Simulation summary

| Compound | Symmetry | System | Theory | Remark | Result | observed |
|---|---|---|---|---|---|---|
| MgScAlO4 | R3m, #160 | +0.5% equibiaxial strain in (0001) | RPBE | - | computed smallest direct gap 4.400 eV | - |
| Mn2IrPd | C2/m, #12 | -1% equibiaxial strain in (001) | DFT (PBEsol) | - | density of states within about 0.4 eV of the Fermi level 1.015 states/eV per atom; largest spin moment on one atom 2.912 μB; energy relative to the unstrained cell 2.596 meV/atom; mean in-plane stress, positive in tension -3.058 GPa | - |
| Mg2Cu2SiGeO8 | Imm2 | - | MACE-MPA-0 (machine-learned potential) | - | energy of formation -1.98 eV per atom | - |
| Cd2ZnTe3 | Imm2, #44 | ε_[001] = -0.75%, uniaxial | bond-order (force field) | - | volume 31.6 Å³ per atom | - |
| WMoNi5Ir | Amm2, #38 | - | PET-OMat-S (machine-learned potential) | - | bulk modulus 245 GPa | - |
| CsI | Fm-3m, #225 | - | LAK | - | computed smallest direct gap 4.216 eV | CsI (Pm-3m): band gap 6.4 eV (host lattice of activated phosphor) |
| zinc-blende InAs | F-43m, #216 | - | hybrid DFT (HSE06) | - | computed band gap 0.42 eV | band gap 0.35 eV (zincblende, 300 K) |
| ordered Ta0.4Nb0.6As | C2/m, #12 | - | PET-MAD-S 1.6 (machine-learned potential) | - | volume 18.8 Å³ per atom | - |
| ordered Sc0.8In0.2N | C2/m, #12 | - | DFT (r2SCAN) | - | hole mass (harmonic mean over directions) 0.551 m_e | - |
| Ga4AlAs5 | I-4 | - | PBE0@PBE | - | computed band gap 2.14 eV | Al0.2Ga0.8As (alloy, F-43m): band gap 1.76 eV (film, low temperature, -400 mV bias, photocurrent onset) |
| RuSi2 | Fm-3m, #225 | - | DFT (r2SCAN) | - | volume 15.0 Å³ per atom | - |
| Be2ZnCd3O6 | P1, #1 | - | DFT (PBE) | - | computed band gap 0.77 eV | - |
| TiNbV2N4 | P3m1, #156 | - | DFT (PBE) | - | energy of formation -1.15 eV per atom | - |
| Zr2TiS6 | P-3m1, #164 | - | DFT (LDA) | doubtful: it includes the strain energy of another functional's geometry | energy of formation -1.49 eV per atom | - |
| MnRu3 | P4/mmm | - | PET-OMat-S (machine-learned potential) | - | lowest optical phonon at the zone centre (negative if imaginary) 118.0 cm⁻¹ | - |
| Rb3As5O9 | P31m, #157 | in the Cs3As5O9 lattice | DFT (LDA) | - | hole mass (harmonic mean over directions) 1.909 m_e | - |